Computed values

Task: estimate the scalar-relativistic r2SCAN result for a single gas-phase pair of neutral Ca and Pd atoms (lowest of the calculated electronic states).
Answer: energy of the HOMO with the atoms 0.25 Å apart -8.04 eV, energy of the HOMO with the atoms 0.3 Å apart -7.67 eV, energy of the HOMO with the atoms 0.35 Å apart -6.40 eV, energy of the HOMO with the atoms 0.4 Å apart -5.27 eV, energy of the HOMO with the atoms 0.45 Å apart -2.43 eV and energy of the HOMO with the atoms 0.5 Å apart -2.35 eV

Q: What does scalar-relativistic r2SCAN give for a single gas-phase pair of neutral Al and Ca atoms (lowest of the calculated electronic states)?
A: The energy of the HOMO with the atoms 0.15 Å apart is -3.71 eV, the energy of the HOMO with the atoms 0.2 Å apart is -2.60 eV, the energy of the HOMO with the atoms 0.25 Å apart is -2.39 eV, the energy of the HOMO with the atoms 0.3 Å apart is -2.30 eV, the energy of the HOMO with the atoms 0.35 Å apart is -2.11 eV and the energy of the HOMO with the atoms 0.4 Å apart is -5.33 eV.

Q: What does scalar-relativistic r2SCAN give for an isolated pair of neutral Fe and Sr atoms (lowest electronic state found)?
A: The energy of the HOMO with the atoms 0.25 Å apart is -3.92 eV, the energy of the HOMO with the atoms 0.3 Å apart is -3.99 eV, the energy of the HOMO with the atoms 0.35 Å apart is -4.84 eV, the energy of the HOMO with the atoms 0.4 Å apart is -4.91 eV, the energy of the HOMO with the atoms 0.45 Å apart is -4.72 eV and the energy of the HOMO with the atoms 0.5 Å apart is -3.08 eV.

Task: estimate the scalar-relativistic r2SCAN result for a single gas-phase pair of neutral P and Se atoms (lowest of the calculated electronic states).
Answer: energy of the HOMO with the atoms 0.5 Å apart -2.86 eV, energy of the HOMO with the atoms 0.6 Å apart -2.93 eV, energy of the HOMO with the atoms 0.7 Å apart -2.54 eV, energy of the HOMO with the atoms 0.8 Å apart -2.45 eV, energy of the HOMO with the atoms 0.9 Å apart -2.45 eV and energy of the HOMO with the atoms 1 Å apart -2.48 eV

Task: estimate the scalar-relativistic r2SCAN result for a single gas-phase pair of neutral K and Ni atoms (lowest of the calculated electronic states).
Answer: energy of the HOMO with the atoms 1.8 Å apart -3.27 eV, energy of the HOMO with the atoms 2 Å apart -3.03 eV and energy of the HOMO with the atoms 2.2 Å apart -3.20 eV

Task: estimate the scalar-relativistic r2SCAN result for a single gas-phase pair of neutral Ti and Xe atoms (lowest of the calculated electronic states).
Answer: energy of the HOMO with the atoms 0.6 Å apart -2.11 eV, energy of the HOMO with the atoms 0.7 Å apart -3.27 eV, energy of the HOMO with the atoms 0.8 Å apart -4.06 eV, energy of the HOMO with the atoms 0.9 Å apart -4.30 eV, energy of the HOMO with the atoms 1 Å apart -3.66 eV and energy of the HOMO with the atoms 1.1 Å apart -3.45 eV

Q: What does scalar-relativistic r2SCAN give for an isolated pair of neutral As and Hg atoms (lowest electronic state found)?
A: The energy of the HOMO with the atoms 2.4 Å apart is -4.80 eV, the energy of the HOMO with the atoms 2.6 Å apart is -5.03 eV and the energy of the HOMO with the atoms 2.8 Å apart is -5.25 eV.

Task: estimate the scalar-relativistic r2SCAN result for a single gas-phase pair of neutral F and La atoms (lowest of the calculated electronic states) (remark: the basis may hold a barely bound electron too tightly).
Answer: energy of the HOMO with the atoms 0.35 Å apart -0.48 eV

Task: estimate the scalar-relativistic r2SCAN result for an isolated pair of neutral Li and Bi atoms (lowest electronic state found).
Answer: energy of the HOMO with the atoms 0.9 Å apart -5.81 eV, energy of the HOMO with the atoms 1 Å apart -5.63 eV, energy of the HOMO with the atoms 1.1 Å apart -5.47 eV, energy of the HOMO with the atoms 1.2 Å apart -5.32 eV, energy of the HOMO with the atoms 1.3 Å apart -5.18 eV and energy of the HOMO with the atoms 1.4 Å apart -5.05 eV

Q: What does scalar-relativistic r2SCAN give for a single gas-phase pair of neutral P and Br atoms (lowest of the calculated electronic states)?
A: The energy of the HOMO with the atoms 1.1 Å apart is -3.37 eV, the energy of the HOMO with the atoms 1.2 Å apart is -3.51 eV, the energy of the HOMO with the atoms 1.3 Å apart is -3.71 eV, the energy of the HOMO with the atoms 1.4 Å apart is -3.95 eV, the energy of the HOMO with the atoms 1.5 Å apart is -4.22 eV and the energy of the HOMO with the atoms 1.6 Å apart is -4.50 eV.

Q: What does scalar-relativistic r2SCAN give for a single gas-phase pair of neutral Sc and Xe atoms (lowest of the calculated electronic states)?
A: The energy of the HOMO with the atoms 2 Å apart is -2.64 eV, the energy of the HOMO with the atoms 2.2 Å apart is -2.83 eV, the energy of the HOMO with the atoms 2.4 Å apart is -2.95 eV, the energy of the HOMO with the atoms 2.6 Å apart is -3.06 eV, the energy of the HOMO with the atoms 2.8 Å apart is -3.17 eV and the energy of the HOMO with the atoms 3 Å apart is -3.26 eV.

Q: What does scalar-relativistic r2SCAN give for a single gas-phase pair of neutral C and Mn atoms (lowest of the calculated electronic states)?
A: The energy of the HOMO with the atoms 0.8 Å apart is -2.36 eV, the energy of the HOMO with the atoms 0.9 Å apart is -3.61 eV, the energy of the HOMO with the atoms 1 Å apart is -3.87 eV, the energy of the HOMO with the atoms 1.1 Å apart is -4.16 eV, the energy of the HOMO with the atoms 1.2 Å apart is -4.44 eV and the energy of the HOMO with the atoms 1.3 Å apart is -4.69 eV.